Simulation summary

compound; symmetry; case; functional; remark; energy of formation [eV]
ordered Hf₀.₂₅Zr₀.₇₅O₂; #38; neutral hafnium on the zirconium site (site 1 of 2), 24-atom supercell, elemental reference states; SevenNet-0 (machine-learned potential); -; -0.60
Hf₃W₃C₅; #8; neutral tungsten on the hafnium site (site 2 of 2), 33-atom supercell, elemental reference states; MACE-MPA-0 (machine-learned potential); -; 2.23
Li₂ZnSi₃; #8; neutral lithium vacancy (10-fold site), 24-atom supercell, elemental reference states; GGA-PBE; -; 0.81
B2 TiRu; #221; neutral nitrogen interstitial, 32-site supercell, μ_Ti at the Ti-rich limit; r²SCAN; doubtful: it includes the strain energy of another functional's geometry; -0.22
BaPt2S3; P41212; neutral Ba vacancy, 24-atom cell, from the pure elements; GGA-PBE; -; 5.16
Mg₂CdZn₃O₆; #156; neutral zinc on the cadmium site, 48-atom supercell, elemental reference states; SevenNet-l3i5 (machine-learned potential); -; -0.48
Co₄NiSi₁₀; #2; neutral nickel on the cobalt site (site 2 of 2), 30-atom supercell, elemental reference states; GGA-PBE; -; 0.11
ordered RuGe₀.₂₅Si₀.₇₅; #146; neutral ruthenium vacancy (next to 1 Ge, 6 Ru and 6 Si), 32-atom supercell, elemental reference states; r²SCAN; doubtful: it includes the strain energy of another functional's geometry; 1.77